* In₅Rh₂Y in Immm: r2SCAN meta-GGA worst-axis ρ0λ 23.1 ×10⁻¹⁶ Ω m²
* Ca8AgGa2 in C2/m: r2SCAN meta-GGA worst-axis ρ0λ 62.1 ×10⁻¹⁶ Ω m²
* V11Cr in Cmmm: r2SCAN meta-GGA worst-axis ρ0λ 9.59 ×10⁻¹⁶ Ω m²
* MgPt4P6 in C2/c: r2SCAN meta-GGA worst-axis ρ0λ 182 ×10⁻¹⁶ Ω m²
* AuNiLa₂ in Pmc2₁: r2SCAN meta-GGA worst-axis ρ0λ 19.3 ×10⁻¹⁶ Ω m²
* BaRh5P2 in Immm: r2SCAN meta-GGA worst-axis ρ0λ 23.7 ×10⁻¹⁶ Ω m²
* Ga₂Pt₃As in Cmcm: r2SCAN meta-GGA worst-axis ρ0λ 14.4 ×10⁻¹⁶ Ω m²
* YMnAl11 in C2/m: r2SCAN meta-GGA worst-axis ρ0λ 24.6 ×10⁻¹⁶ Ω m²
* Sr8Bi5S in I-4: r²SCAN+rVV10 worst-axis ρ0λ 62.4 ×10⁻¹⁶ Ω m²
* Hf3ZrRh2 in P4mm: r2SCAN meta-GGA worst-axis ρ0λ 17.6 ×10⁻¹⁶ Ω m²
* Sc₈PSe₄S₃ in R3̄m: r2SCAN meta-GGA worst-axis ρ0λ 29.7 ×10⁻¹⁶ Ω m²
* Pt₃Pd₂Fe in Cmmm: r2SCAN meta-GGA worst-axis ρ0λ 13.8 ×10⁻¹⁶ Ω m², current spin polarization 29 %
* Mg₆La₂Ca in P6/mmm: r2SCAN meta-GGA worst-axis ρ0λ 24.7 ×10⁻¹⁶ Ω m²
* Rh6ZnIn5 in Cmmm: r2SCAN meta-GGA worst-axis ρ0λ 22.5 ×10⁻¹⁶ Ω m²
* Pt₂Fe in I4/mmm: r2SCAN meta-GGA worst-axis ρ0λ 15.4 ×10⁻¹⁶ Ω m², current spin polarization 28 %
* BiSr₃O₆ in R3̄: r2SCAN meta-GGA worst-axis ρ0λ 101 ×10⁻¹⁶ Ω m², current spin polarization -100 %